{"formula": "Ac1 Pd1 Si3", "sg": "I4mm", "xc": "DFT-r2SCAN", "r2SCAN electron-phonon resistivity at 300 K in the lowest-resistivity direction [μΩ·cm]": 12.74, "resistivity ratio of the least conductive to the most conductive direction at the r2SCAN level": 3.71, "electrical resistivity due to phonon scattering at 77 K, calculated with Ziman's formula and the r2SCAN functional [μΩ·cm]": 2.13, "phonon-limited temperature coefficient of resistivity α (r2SCAN, 300 K) [% per K]": 0.383, "r2SCAN Drude scattering time τ at 300 K [fs]": 11.6, "r2SCAN plasma frequency [eV]": 5.01}
{"formula": "selenospinel CuRh2Se4", "xc": "DFT-r2SCAN", "r2SCAN electron-phonon resistivity at 300 K in the lowest-resistivity direction [μΩ·cm]": 216.05, "resistivity ratio of the least conductive to the most conductive direction at the r2SCAN level": 1, "electrical resistivity due to phonon scattering at 77 K, calculated with Ziman's formula and the r2SCAN functional [μΩ·cm]": 37.79, "phonon-limited temperature coefficient of resistivity α (300 K) [% per K]": 0.357, "r2SCAN Drude scattering time τ at 300 K [fs]": 5.9, "r2SCAN plasma frequency [eV]": 1.97}
{"formula": "Pt1 Th1", "sg": "Cmcm", "xc": "DFT-r2SCAN", "r2SCAN electron-phonon resistivity at 300 K in the lowest-resistivity direction [μΩ·cm]": 13.79, "resistivity ratio of the least conductive to the most conductive direction at the r2SCAN level": 1.22, "electrical resistivity due to phonon scattering at 77 K, calculated with Ziman's formula and the r2SCAN functional [μΩ·cm]": 3.26, "phonon-limited temperature coefficient of resistivity α (r2SCAN, 300 K) [% per K]": 0.34, "r2SCAN Drude scattering time τ at 300 K [fs]": 12.6, "r2SCAN plasma frequency [eV]": 5.13}
{"formula": "fluorite-type CoSi2", "sg": "Fm-3m", "xc": "DFT-r2SCAN", "r2SCAN electron-phonon resistivity at 300 K in the lowest-resistivity direction [μΩ·cm]": 9.01, "resistivity ratio of the least conductive to the most conductive direction at the r2SCAN level": 1, "electron-phonon resistivity at 77 K in the Ziman approximation [μΩ·cm]": 0.74, "phonon-limited temperature coefficient of resistivity α (r2SCAN, 300 K) [% per K]": 0.42, "r2SCAN Drude scattering time τ at 300 K [fs]": 12.6, "r2SCAN plasma frequency [eV]": 6.55, "experiment": "plasma energy 5.8 eV (optical)"}
{"formula": "La4 P3 Se1", "sg": "Pm-3m", "xc": "DFT-r2SCAN", "r2SCAN electron-phonon resistivity at 300 K in the lowest-resistivity direction [μΩ·cm]": 26.08, "resistivity ratio of the least conductive to the most conductive direction at the r2SCAN level": 1, "electrical resistivity due to phonon scattering at 77 K, calculated with Ziman's formula and the r2SCAN functional [μΩ·cm]": 3.62, "phonon-limited temperature coefficient of resistivity α (r2SCAN, 300 K) [% per K]": 0.37, "r2SCAN Drude scattering time τ at 300 K [fs]": 18.3, "r2SCAN plasma frequency [eV]": 3.20}
{"formula": "La1 Pd1 Si3", "sg": "I4mm", "xc": "DFT-r2SCAN", "r2SCAN electron-phonon resistivity at 300 K in the lowest-resistivity direction [μΩ·cm]": 16.42, "resistivity ratio of the least conductive to the most conductive direction at the r2SCAN level": 3.41, "electrical resistivity due to phonon scattering at 77 K, calculated with Ziman's formula and the r2SCAN functional [μΩ·cm]": 2.91, "phonon-limited temperature coefficient of resistivity α (300 K) [% per K]": 0.379, "r2SCAN Drude scattering time τ at 300 K [fs]": 10.0, "r2SCAN plasma frequency [eV]": 4.76}
{"formula": "As2 K1 Rh2", "sg": "I4/mmm", "xc": "DFT-r2SCAN", "r2SCAN electron-phonon resistivity at 300 K in the lowest-resistivity direction [μΩ·cm]": 16.84, "resistivity ratio of the least conductive to the most conductive direction at the r2SCAN level": 8.58, "electron-phonon resistivity at 77 K in the Ziman approximation [μΩ·cm]": 3.87, "phonon-limited temperature coefficient of resistivity α (r2SCAN, 300 K) [% per K]": 0.36, "r2SCAN Drude scattering time τ at 300 K [fs]": 17.7, "r2SCAN plasma frequency [eV]": 3.40}
{"formula": "CsCl-type ThSe", "xc": "DFT-r2SCAN", "r2SCAN electron-phonon resistivity at 300 K in the lowest-resistivity direction [μΩ·cm]": 5.75}